Crystal & Symmetry & System & Theory & Result \\
\hline
Ti2Pd3Te8Se2 & P3m1 & titanium-site niobium (NbTi) (next to 3 Se and 3 Te), 1-in-6 replacement & LDA & N(E) within ~0.4 eV of EF 0.621 states/eV per atom \\
Mg4Sc5Au & P4/mmm & - & GGA-PBEsol & N(E) within ~0.4 eV of EF 1.050 states/eV per atom \\
La2Cr2C3 & C2/m & chromium-site molybdenum (MoCr), 1-in-8 replacement & HISS & N(E) within ~0.4 eV of EF 0.405 states/eV per atom \\
ZrCu2Ga & P63/mmc & zirconium-site titanium (TiZr), 1-in-8 replacement & GGA-PBEsol & N(E) within ~0.4 eV of EF 0.432 states/eV per atom \\
Y4InSe2S & I4/mmm & - & GGA-PBEsol & N(E) within ~0.4 eV of EF 0.308 states/eV per atom; Hill shear modulus 43.09 GPa; Hill-averaged Young's modulus 109.0 GPa; second-order elastic constant C11 186.3 GPa; second-order elastic constant C12 22.62 GPa; second-order elastic constant C13 19.07 GPa \\
La3O8 & P-31m & - & r²SCAN & N(E) within ~0.4 eV of EF 1.554 states/eV per atom \\
Sc9In3O2 & P-3m1 & oxygen-site nitrogen (NO), 1-in-4 replacement & r²SCAN & N(E) within ~0.4 eV of EF 0.866 states/eV per atom \\
GaB4P4Sb & Imm2 & neutral B vacancy (site 3 of 4), 50-atom cell & r2SCAN+SOC & N(E) within ~0.4 eV of EF 0.130 states/eV per atom \\
Fe2Pt3 & Fdd2 & neutral iron on the platinum site (FePt) (site 1 of 2), 30 atoms per supercell & r²SCAN & N(E) within ~0.4 eV of EF 0.662 states/eV per atom; spin polarisation of the electronic states near the Fermi level -52.97 %; total magnetic moment per cell 48.63 μB; largest local spin magnetic moment μ_spin 3.402 μB \\
Mg7Y3Ru & P63/mmc & ruthenium-site iridium (IrRu), 1-in-4 replacement & vdW-DF2 & N(E) within ~0.4 eV of EF 0.691 states/eV per atom \\
Zr4CuAs & P4/mcc & Li substituting for Cu, 1 in 4 & r²SCAN & N(E) within ~0.4 eV of EF 0.854 states/eV per atom \\
Ni6Zn2C & Fm-3m & zinc-site aluminum (AlZn), 1-in-8 replacement & WC & N(E) within ~0.4 eV of EF 0.387 states/eV per atom \\